formula; space group; case; method; remark; result
GaBNAs; P-6m2; +1% biaxial strain in the (0001) plane; DFT-LDA; doubtful: the gap is so narrow that the bands may be crossed or inverted; calculated min. direct gap 0.295 eV
Cu3P2; P-4m2; -; HSEsol; -; N(E) within ~0.2 eV of EF 0.293 states/eV per atom